Calculations on the sodium scandium titanium oxide NaScTi2O6 (P2_1/m) with DD-r2SCANH yield a lowest direct band-to-band transition energy minus band gap in DD-r2SCANH of 0.00 eV.
With DD-r2SCANH with spin-orbit coupling, we obtain for FeSeS (Pmn21) a lowest direct band-to-band transition energy minus band gap in DD-r2SCANH of 0.44 eV.
Calculations on the sodium gallium telluride NaGaTe2 (Pmc2_1) with DD-r2SCANH with spin-orbit coupling yield a lowest direct band-to-band transition energy minus band gap in DD-r2SCANH of 0.00 eV.
With DD-r2SCANH with spin-orbit coupling, we obtain for ZrV2O7 (Pa-3) a lowest direct band-to-band transition energy minus band gap in DD-r2SCANH of 0.03 eV.
With DD-r2SCANH with spin-orbit coupling, we obtain for the zinc tantalum oxide ZnTa2O6 (P4_2/mnm) a lowest direct band-to-band transition energy minus band gap in DD-r2SCANH of 0.00 eV.
With DD-r2SCANH with spin-orbit coupling, we obtain for RbBaSnNbO6 (P6_3mc) a lowest direct band-to-band transition energy minus band gap in DD-r2SCANH of 0.00 eV.
Calculations on TbInF4 (Cm) with DD-r2SCANH (remark: 4f levels left out) yield a lowest direct band-to-band transition energy minus band gap in DD-r2SCANH of 0.29 eV.
Calculations on As4S3 (P2_1/m) with DD-r2SCANH with spin-orbit coupling yield a lowest direct band-to-band transition energy minus band gap in DD-r2SCANH of 0.14 eV.
Calculations on CaAl2Se4 (Cccm) with DD-r2SCANH with spin-orbit coupling yield a lowest direct band-to-band transition energy minus band gap in DD-r2SCANH of 0.17 eV.
Calculations on YGa(BO3)2 (R-3) with DD-r2SCANH with spin-orbit coupling yield a lowest direct band-to-band transition energy minus band gap in DD-r2SCANH of 0.20 eV.
Calculations on the samarium scandium oxide SmScO3 (Pnma) with DD-r2SCANH (remark: 4f levels left out) yield a lowest direct band-to-band transition energy minus band gap in DD-r2SCANH of 0.00 eV.
Calculations on CaGeP2S6 (P1) with DD-r2SCANH with spin-orbit coupling yield a lowest direct band-to-band transition energy minus band gap in DD-r2SCANH of 0.53 eV.